First-principles data

Q: What does r2SCAN give for tetragonal CaHf(AsO$_{4}$)$_{2}$ (No. 119) (T/K = 300)?
A: The 50% thermal conductivity accumulation frequency at 100 nm grain size is 84 1/cm and the 90% thermal conductivity accumulation frequency at 100 nm grain size is 250 1/cm.